Simulation summary

Task: estimate the r2SCAN result for ZnGa2 (I4/mmm).
Answer: colour CIELAB (L*) 97, colour CIELAB (a*) 0.00, colour CIELAB (b*) 0.00 and colour CIELAB (C*) 0.00